GGA-PBEsol predicts that Ru1 W1 in R3, No. 146 has a density of states within about 0.2 eV of the Fermi level of 0.939 states/eV per atom.
HSE gives Cu1 P1 Pd1 in F-43m, No. 216 a density of states within about 0.2 eV of the Fermi level of 0.396 states/eV per atom and a mean Fermi velocity of 9.786 10⁵ m/s.
r2SCAN+SOC gives Ir2 Sc1 Ta1 in Pm, No. 6 a density of states within about 0.2 eV of the Fermi level of 0.507 states/eV per atom and a mean Fermi velocity of 4.554 10⁵ m/s.
OFR2 predicts that As1 La1 Pt1 in I41md, No. 109 ((110) plane strained biaxially by +1.5%) has a density of states within about 0.2 eV of the Fermi level of 0.459 states/eV per atom, an energy relative to the unstrained cell of 5.452 meV/atom and a mean in-plane stress, positive in tension of 2.606 GPa.
HISS predicts that Mo1 O6 Sr2 W1 in P-1, No. 2 has a density of states within about 0.2 eV of the Fermi level of 0.149 states/eV per atom.
rSCAN gives In4 La1 Y1 in F-43m, No. 216 a density of states within about 0.2 eV of the Fermi level of 0.497 states/eV per atom.
HSE predicts that B1 C1 Cu1 Y1 in P4/nmm, No. 129 has a density of states within about 0.2 eV of the Fermi level of 0.211 states/eV per atom, a shear modulus (Hill average) of 83.11 GPa, a Young's modulus (Hill average) of 206.9 GPa, an elastic constant C11 of 244.9 GPa, an elastic constant C12 of 89.28 GPa and an elastic constant C13 of 75.68 GPa.
LDA predicts that Ge1 Si2 Sn2 in R-3m, No. 166 has a density of states within about 0.2 eV of the Fermi level of 0.102 states/eV per atom.
GGA-PBEsol gives Mo4 Nb1 Pt2 Rh1 in P-4m2, No. 115 a density of states within about 0.2 eV of the Fermi level of 0.891 states/eV per atom, a shear modulus (Hill average) of 77.08 GPa, a Young's modulus (Hill average) of 210.9 GPa, an elastic constant C11 of 471.5 GPa, an elastic constant C12 of 137.9 GPa and an elastic constant C13 of 174.2 GPa.
HSE predicts that Au1 Pt5 in P4/mmm, No. 123 has a density of states within about 0.2 eV of the Fermi level of 0.659 states/eV per atom.
HSE gives Al1 Nb3 W2 in P4/mmm, No. 123 (at the lattice parameters of V3W2Al) a density of states within about 0.2 eV of the Fermi level of 0.389 states/eV per atom.
HSE gives Co2 Cs1 P2 in I4/mmm, No. 139 a density of states within about 0.2 eV of the Fermi level of 0.189 states/eV per atom, a shear modulus (Hill average) of 50.69 GPa, a Young's modulus (Hill average) of 121.0 GPa, an elastic constant C11 of 174.9 GPa, an elastic constant C12 of 42.96 GPa and an elastic constant C13 of 26.48 GPa.
r2SCAN+rVV10 gives Ru3 Si1 Zn2 in Cmmm, No. 65 (at the lattice parameters of Ru3Al2Si) a density of states within about 0.2 eV of the Fermi level of 0.950 states/eV per atom.
LAK gives PdAuZn in I4mm a density of states within about 0.2 eV of the Fermi level of 0.320 states/eV per atom and a mean Fermi velocity of 8.521 10⁵ m/s.
GGA-PBEsol gives cubic Laves phase NbCo2 (+1% axial strain in the [111] direction) a density of states within about 0.2 eV of the Fermi level of 1.576 states/eV per atom, an energy relative to the unstrained cell of 1.444 meV/atom and a uniaxial stress, positive in tension of 3.628 GPa.
BEEF-vdW gives Co6 Ta1 V1 in Cmmm, No. 65 (remark: doubtful) a density of states within about 0.2 eV of the Fermi level of 1.094 states/eV per atom, a spin polarisation near the Fermi level of -55.83 % and a largest spin moment on one atom of 1.124 μB.
LDA predicts that Si1 Sn9 in R3m, No. 160 (ε_biax = +3% in the (0001) plane, all other strains zero) has a density of states within about 0.2 eV of the Fermi level of 0.092 states/eV per atom, an energy relative to the unstrained cell of 19.50 meV/atom and a mean in-plane stress, positive in tension of 2.957 GPa.
optB88-vdW gives Se2 Sn1 Te2 Ti1 in C2/m, No. 12 a density of states within about 0.2 eV of the Fermi level of 0.475 states/eV per atom.
HSE12 predicts that Mo4 Nb3 Ti2 in P-3m1, No. 164 (remark: doubtful) has a density of states within about 0.2 eV of the Fermi level of 0.769 states/eV per atom.
rVV10 gives Mo1 S4 V1 in Pm, No. 6 a density of states within about 0.2 eV of the Fermi level of 0.560 states/eV per atom.
HSE gives C49 TiSi2 in Cmcm, No. 63 a density of states within about 0.2 eV of the Fermi level of 0.194 states/eV per atom.
GGA-PBEsol gives Ge1 Hf2 in I4/mcm, No. 140 (-1% axial strain in the [110] direction) a density of states within about 0.2 eV of the Fermi level of 0.399 states/eV per atom, an energy relative to the unstrained cell of 1.306 meV/atom and a uniaxial stress, positive in tension of -2.237 GPa.
GGA-PBEsol predicts that Se6 Sn2 Zr1 in R-3, No. 148 has a density of states within about 0.2 eV of the Fermi level of 0.167 states/eV per atom.
r2SCAN+SOC gives HfZrHgIn in I4/mmm (at 15 GPa) a density of states within about 0.2 eV of the Fermi level of 0.632 states/eV per atom.